[DFT (PBEsol)] D019 WCo3, uniaxially strained by -2% along [0001]: density of states within about 0.2 eV of the Fermi level = 0.813 states/eV per atom, spin polarisation near the Fermi level = -2.65 %, largest spin moment on one atom = 0.237 μB, energy relative to the unstrained cell = 7.307 meV/atom, uniaxial stress, positive in tension = -10.17 GPa
[hybrid DFT (HSE06)] tetragonal CdCuOS in No. 129, ε_biax = +0.75% in the (100) plane: volume = 18 Å³ per atom
[DFT (r2SCAN)] cubic rhodium zinc germanide (Rh2ZnGe) in No. 225: electron-phonon coupling constant λ = 0.303, electrons' mean free path at 300 K = 11.30 nm
[DFT (PBEsol)] cubic chromium copper telluride (CrCu3Te4) in No. 215: elastic constant C44 = 17.04 GPa, highest zone-centre vibration of the computed cell = 268.5 cm⁻¹, largest spin moment on one atom = 1.540 μB, Poisson's ratio (Hill average) = 0.274, longitudinal speed of sound in a polycrystal = 2.813 km/s, transverse speed of sound in a polycrystal = 1.569 km/s
[hybrid DFT (HSE06)] cubic ScAgCuIn intermetallic in No. 216: formation energy = -0.3 eV per atom
[DFT (PBEsol)] LiZn2GaS4 in I-42m, at 5 GPa (remark: without LO-TO splitting): highest zone-center phonon = 470 cm⁻¹
[PET-MAD-S 1.6 (machine-learned potential)] Li3Rh6SiGe2 in Immm: transverse speed of sound in a polycrystal = 3.374 km/s, elastic Debye temperature = 482.7 K
[hybrid DFT (HSE06)] tetragonal ZrTiPd intermetallic in No. 129, ε_biax = -1.6% in the (001) plane: lowest optical phonon at the zone centre (negative if imaginary) = 78.78 cm⁻¹
[DFT (r2SCAN)] Zn3AsI3 in Pm: static dielectric constant = 9
[DFT (PBEsol)] NiV2O6 in C2/m: elastic Debye temperature = 374.2 K
[SG4] tetragonal ScY3Ag2 intermetallic in No. 123: formation energy = -0.2 eV per atom
[DFT (r2SCAN)] rhombohedral ordered Cd0.6Mg0.4S0.6Se0.4 in No. 160: electron effective mass = 0.19 electron masses
[rVV10] orthorhombic ErSBr in No. 59: density = 5.371 g/cm³, mean distance to the nearest neighbour = 2.752 Å, lattice constant b = 5.375 Å, mean distance from the Er site to its 6 nearest neighbours = 2.762 Å; vs lab value: density = 5.39 g/cm³ (FeOCl type, X-ray density)
[DFT (LDA)] YAgIn5 in P4/mmm: density of states within about 0.2 eV of the Fermi level = 0.428 states/eV per atom
[MACE-MPA-0 (machine-learned potential)] monoclinic potassium thallium indium oxide (K3Tl2InO6) in No. 12: lowest optical phonon at the zone centre (negative if imaginary) = 63.76 cm⁻¹
[PBEsol+D3] cubic indium selenide (InSe) in No. 216 (remark: doubtful: it includes the strain energy of another functional's geometry): energy relative to the R3m structure = 282.8 meV/atom
[hybrid DFT (HSE06)] 2H-CuAlO2 in No. 194, +1.6% (10-10) biaxial strain, out-of-plane dimension fixed: calculated band gap = 3.3 eV
[DFT (r2SCAN)] tetragonal potassium barium magnesium phosphide (K2BaMgP2) in No. 115: hole mass (harmonic mean over directions) = 2.984 m_e
[PBEsol+DMFT] V3Hg in Pm-3n: largest lasting moment of a d shell in the paramagnet = 0.633 μB, largest instantaneous moment of a d shell = 2.039 μB, mass enhancement of the quasiparticles = 1.705
[PET-OMAD-S (machine-learned potential)] trigonal lithium rhodium sulfide (LiRhS2) in No. 164: lowest optical phonon at the zone centre (negative if imaginary) = 186.6 cm⁻¹
[HISS] tetragonal V2Co3Al intermetallic in No. 123 (remark: doubtful): volume = 12 Å³ per atom
[MACE-MPA-0 (machine-learned potential)] LiPdP in F-43m (remark: without LO-TO splitting): highest zone-center phonon = 297 cm⁻¹
[PBE0-1/3] orthorhombic ordered Cd0.5Zn0.5Se0.5Te0.5 in No. 24, at a pressure of 8 GPa: calculated band gap = 3.1 eV
[PET-OMAD-S (machine-learned potential)] monoclinic potassium thallium indium iodide (K2Tl3InI6) in No. 5: lowest optical phonon at the zone centre (negative if imaginary) = 19.00 cm⁻¹